First-principles data

GLLB-SC gives Cd6SSe2Te3 [P3m1] a CBM effective mass of 0.09 m_e. DFT-r2SCAN gives tetragonal Ag₂GaBSe₄ [I-4, No. 82] a CBM effective mass of 0.13 m_e. DFT-PBEsol predicts that KCd2InTe3Se [Cm] has a CBM effective mass of 0.10 m_e. r²SCAN-L gives tetragonal MgHgS₂ [I-42d, No. 122] a CBM effective mass of 0.21 m_e. mTASK gives tetragonal Al₂CTe [I-42d, No. 122] a CBM effective mass of 0.27 m_e. AM05 gives tetragonal CuInSiS₄ [I-4, No. 82] a CBM effective mass of 0.29 m_e. DFT-PBEsol predicts that orthorhombic Ti₃Pt₃GeSi₂ [Imm2, No. 44] (remark: doubtful) has a CBM effective mass of 0.52 m_e. optB88-vdW gives orthorhombic ZnCdBr₄ [P222₁, No. 17] a CBM effective mass of 0.34 m_e. DFT-r2SCAN predicts that monoclinic BaSrPtO₃ [C2/m, No. 12] (remark: doubtful) has a CBM effective mass of 0.41 m_e. DFT-PBEsol gives orthorhombic Cd₃HgS₂Se₂ [Pmm2, No. 25] (remark: doubtful: the gap is so narrow that the bands may be inverted) a CBM effective mass of 0.04 m_e. r²SCAN+D3(BJ) predicts that BaSr2Ca2O5 [C2/m] has a CBM effective mass of 0.55 m_e. DFT-r2SCAN gives tetragonal NaLaGeO₄ [P4/nmm, No. 129] a CBM effective mass of 0.36 m_e.